Computed values

Crystal & System & Functional & Remark & Result \\
\hline
a-InZnO (In:Zn = 1:2) & Zn atom (bonded to 5 O; 3.86 Å from the defect) at interstitial H (charge -1; as H on metal; nearest metals Zn at 1.6 Å, In at 1.9 Å, Zn at 2.1 Å, Zn at 2.6 Å and Zn at 3.2 Å) & LAK on r2SCAN geometries & such values missed their lab check; a learned potential made the glass; usually not the lowest form at this charge & ⁶⁷Zn quadrupole coupling C_Q (eQV_zz/h) -29.7 MHz \\
Si-H bond cleavage in Si(CH$_3$)$_3$-H, a cluster model of H-rich SiC or SiCO, by aqueous OH⁻ & 3 further explicit waters, etchant at 1 mol/L, associative path & r2SCAN-D4/SMD//B3LYP-D4 & this method missed its lab check; in ωB97M-V/SMD it lies below a neighboring minimum, so is no barrier from that side & Gibbs free energy change at 25 °C from the isolated reactants to the third transition state (transfer of hydrogen) 19.8 kJ mol⁻¹ \\
F-covered HfN(100) at a coverage of 14.7 F atoms/nm², starting from the clean surface & reaction HF(g) → F(surface) + 1/2 H2(g), 0.81 nm² cell & RPBE//r2SCAN+rVV10 & not checked against measurements; a rebuilt layer, which a real surface needn't reach; r2SCAN+rVV10's magnetism here may be an artefact & mean reaction energy between zero coverage and this coverage -1.69 eV \\
unsupported 6-cation-layer (001) slab cleaved from ferroelectric o-HfO$_2$ (Pca21) & polar axis c, 1×2 cell, with 2 × (OH⁻ added on the positive face and H⁺ added on the negative face), doped with 2 N for O and 1 O vacancy per 52 Å² cell, dopants in the outermost cation layer at the polarization's negative face & r2SCAN+rVV10 & not checked against measurements; sensitive to the arrangement of H & vacuum-level step change ΔΔE_vac (doped minus undoped, positive minus negative side of the polarisation) -1.19 eV \\